TcNa2H9 (space group P-62m)
functional: r2SCAN shifted to the HSE06 gap
refractive index in the long-wavelength limit: 1.83
ε_inf: 3.35
index of refraction n for 589 nm light: 1.87
long-wavelength refractive-index anisotropy: 0.002
double refraction for 589 nm light: 0.001
V_d: 33

C13H24N2O (space group P2/c)
functional: r2SCAN+rVV10 shifted to the HSE06 gap
refractive index in the long-wavelength limit: 1.62
ε_inf: 2.62
index of refraction n for 589 nm light: 1.63
long-wavelength refractive-index anisotropy: 0.074
double refraction for 589 nm light: 0.079
V_d: 62

Na4CmO4 (space group C2/m)
functional: r2SCAN shifted to the HSE06 gap
refractive index in the long-wavelength limit: 1.87
ε_inf: 3.49
index of refraction n for 589 nm light: 1.86
long-wavelength refractive-index anisotropy: 0.243
double refraction for 589 nm light: 0.486
E_onset (direct absorption, α = 1/μm): 1.87 eV

Zn5K2As4 (space group Cmcm)
functional: r2SCAN shifted to the HSE06 gap
refractive index in the long-wavelength limit: 3.34
ε_inf: 11.2
index of refraction n for 589 nm light: 4.21
long-wavelength refractive-index anisotropy: 0.096
double refraction for 589 nm light: 0.216
E_onset (direct absorption, α = 1/μm): 1.51 eV

HgPb2O2IBr (space group Cm)
functional: r2SCAN shifted to the HSE06 gap + spin-orbit coupling
refractive index in the long-wavelength limit: 2.44
ε_inf: 5.97
index of refraction n for 589 nm light: 2.62
long-wavelength refractive-index anisotropy: 0.179
double refraction for 589 nm light: 0.237
E_onset (direct absorption, α = 1/μm): 2.98 eV

TeAt3 (space group C2/m)
functional: r2SCAN shifted to the HSE06 gap + spin-orbit coupling
refractive index in the long-wavelength limit: 3.51
ε_inf: 12.3
index of refraction n for 589 nm light: 3.79
long-wavelength refractive-index anisotropy: 1.650
double refraction for 589 nm light: 1.391
E_onset (direct absorption, α = 1/μm): 1.36 eV

BiCaLi (space group P-62m)
functional: r2SCAN shifted to the HSE06 gap + spin-orbit coupling
refractive index in the long-wavelength limit: 3.31
ε_inf: 10.9
index of refraction n for 589 nm light: 4.48
long-wavelength refractive-index anisotropy: 0.011
double refraction for 589 nm light: 0.286
E_onset (direct absorption, α = 1/μm): 1.20 eV

C22H14Br2N2 (space group Pnc2)
functional: r2SCAN+rVV10 shifted to the HSE06 gap
refractive index in the long-wavelength limit: 1.85
ε_inf: 3.43
index of refraction n for 589 nm light: 1.91
long-wavelength refractive-index anisotropy: 0.203
double refraction for 589 nm light: 0.232
V_d: 19

VCl2F2 (space group P2/c)
functional: r2SCAN+U+rVV10 shifted to the HSE06 gap
refractive index in the long-wavelength limit: 1.97
ε_inf: 3.90
index of refraction n for 589 nm light: 2.28
long-wavelength refractive-index anisotropy: 0.450
double refraction for 589 nm light: 0.767
E_onset (direct absorption, α = 1/μm): 2.10 eV

CrLiP2Se6 (space group C2)
functional: r2SCAN+rVV10 shifted to the HSE06 gap
refractive index in the long-wavelength limit: 2.75
ε_inf: 7.56
index of refraction n for 589 nm light: 3.10
long-wavelength refractive-index anisotropy: 0.427
double refraction for 589 nm light: 0.568
E_onset (direct absorption, α = 1/μm): 2.33 eV

CuBa2Li7N4 (space group Imm2)
functional: r2SCAN shifted to the HSE06 gap
refractive index in the long-wavelength limit: 2.52
ε_inf: 6.35
index of refraction n for 589 nm light: 2.69
long-wavelength refractive-index anisotropy: 0.341
double refraction for 589 nm light: 0.484
E_onset (direct absorption, α = 1/μm): 1.40 eV

C7H8O9PbS (space group P-1)
functional: r2SCAN+rVV10 shifted to the HSE06 gap
refractive index in the long-wavelength limit: 1.82
ε_inf: 3.33
index of refraction n for 589 nm light: 1.87
long-wavelength refractive-index anisotropy: 0.341
double refraction for 589 nm light: 0.397
V_d: 22

Bi2TmO4Br (space group P4/mmm)
functional: r2SCAN shifted to the HSE06 gap
refractive index in the long-wavelength limit: 2.27
ε_inf: 5.15
index of refraction n for 589 nm light: 2.36
long-wavelength refractive-index anisotropy: 0.079
double refraction for 589 nm light: 0.079
E_onset (direct absorption, α = 1/μm): 3.07 eV

SbO5P (space group C2/c)
functional: r2SCAN shifted to the HSE06 gap
refractive index in the long-wavelength limit: 1.71
ε_inf: 2.94
index of refraction n for 589 nm light: 1.73
long-wavelength refractive-index anisotropy: 0.031
double refraction for 589 nm light: 0.032
V_d: 53

C10H22O4SeSn2 (space group P-1)
functional: r2SCAN+rVV10 shifted to the HSE06 gap
refractive index in the long-wavelength limit: 1.69
ε_inf: 2.85
index of refraction n for 589 nm light: 1.71
long-wavelength refractive-index anisotropy: 0.040
double refraction for 589 nm light: 0.042
V_d: 43

C14H42CdN4O16 (space group C2)
functional: r2SCAN+rVV10 shifted to the HSE06 gap
refractive index in the long-wavelength limit: 1.57
ε_inf: 2.48
index of refraction n for 589 nm light: 1.59
long-wavelength refractive-index anisotropy: 0.054
double refraction for 589 nm light: 0.057
V_d: 61